chalcopyrite CuBSe2, -4.5% biaxial strain in the (100) plane
functional: vdW-DF-cx
remark: without LO-TO splitting
highest phonon wavenumber at q = 0 (without LO–TO splitting): 615 cm-1

ordered Sc0.5Ga0.5N (No. 8), +2% uniaxial strain along [010], other dimensions held
functional: HSE06
remark: without LO-TO splitting
highest phonon wavenumber at q = 0 (without LO–TO splitting): 694 cm-1

Mg1 Mo1 O4 (No. 141)
functional: PBEsol
remark: without LO-TO splitting
highest phonon wavenumber at q = 0 (without LO–TO splitting): 948 cm-1

B2 CoZr
functional: AM05
remark: not the ground state; without LO-TO splitting
highest phonon wavenumber at q = 0 (without LO–TO splitting): 184 cm-1

As1 Ga3 N2 (No. 156)
functional: PBEsol
remark: without LO-TO splitting
highest phonon wavenumber at q = 0 (without LO–TO splitting): 614 cm-1

C1 Mg1 N2 (No. 119)
functional: PBEsol
remark: without LO-TO splitting
highest phonon wavenumber at q = 0 (without LO–TO splitting): 2135 cm-1

Ca1 Ni1 P2 Pd1 (No. 119), +3.6% uniaxial strain along [001]
functional: PBEsol
remark: without LO-TO splitting
highest phonon wavenumber at q = 0 (without LO–TO splitting): 371 cm-1

Na2 Si1 Te4 Zn1 (No. 82)
functional: PBEsol
remark: without LO-TO splitting
highest phonon wavenumber at q = 0 (without LO–TO splitting): 354 cm-1

Ag1 Ge1 Hg1 Na1 S1 Se3 (No. 1), +2% biaxial strain in the (010) plane, other dimensions held
functional: PET-OMat-S (machine-learned potential)
remark: without LO-TO splitting
highest phonon wavenumber at q = 0 (without LO–TO splitting): 326 cm-1

TiNbVW (F-43m), +1.5% biaxial strain in the (001) plane
functional: HSE06
remark: without LO-TO splitting
highest phonon wavenumber at q = 0 (without LO–TO splitting): 230 cm-1

As1 Ca1 N1 Zn1 (No. 129)
functional: PET-OMat-S (machine-learned potential)
remark: without LO-TO splitting
highest phonon wavenumber at q = 0 (without LO–TO splitting): 713 cm-1

ordered In0.5Ga2.5BAs4 (No. 160)
functional: PBEsol
remark: without LO-TO splitting
highest phonon wavenumber at q = 0 (without LO–TO splitting): 625 cm-1

In1 La2 Te1 (No. 63)
functional: PBEsol
remark: without LO-TO splitting
highest phonon wavenumber at q = 0 (without LO–TO splitting): 150 cm-1

ordered Cd0.5Zn0.5Se (No. 26)
functional: PBEsol
remark: without LO-TO splitting
highest phonon wavenumber at q = 0 (without LO–TO splitting): 217 cm-1

Cs1 K1 Li1 P1 (No. 160)
functional: PET-OMat-S (machine-learned potential)
remark: without LO-TO splitting
highest phonon wavenumber at q = 0 (without LO–TO splitting): 300 cm-1

Cl5 Cs2 Mo1 O1 (No. 107)
functional: HSE06
remark: without LO-TO splitting
highest phonon wavenumber at q = 0 (without LO–TO splitting): 1015 cm-1

Pb7 Sn3 (No. 12), +2% biaxial strain in the (001) plane
functional: r2SCAN
remark: without LO-TO splitting
highest phonon wavenumber at q = 0 (without LO–TO splitting): 75 cm-1

Sr2SCl2 (R-3m), on the lattice of Sr2SBr2
functional: r²SCAN+D3(BJ)
remark: without LO-TO splitting
highest phonon wavenumber at q = 0 (without LO–TO splitting): 237 cm-1

Ca1 Cd2 Cs2 S4 (No. 12)
functional: PBEsol
remark: without LO-TO splitting
highest phonon wavenumber at q = 0 (without LO–TO splitting): 293 cm-1

Bi1 Cu1 O1 Te1 (No. 129), +1.5% uniaxial strain along [100], other dimensions held
functional: PET-MAD-S 1.6 (machine-learned potential)
remark: without LO-TO splitting
highest phonon wavenumber at q = 0 (without LO–TO splitting): 373 cm-1

Pt6 Ta1 W1 (No. 187)
functional: HSE06
remark: without LO-TO splitting
highest phonon wavenumber at q = 0 (without LO–TO splitting): 201 cm-1

Se1 Te1 W1 (No. 12), -1% biaxial strain in the (100) plane
functional: rVV10
remark: without LO-TO splitting
highest phonon wavenumber at q = 0 (without LO–TO splitting): 277 cm-1

Cl4 Cs1 Ge1 Rb1 (No. 107), -1% uniaxial strain along [110]
functional: r2SCAN
remark: without LO-TO splitting
highest phonon wavenumber at q = 0 (without LO–TO splitting): 208 cm-1

ZrVAl2 (I4/mmm), on the lattice of TiVAl2
functional: PBEsol
remark: without LO-TO splitting
highest phonon wavenumber at q = 0 (without LO–TO splitting): 371 cm-1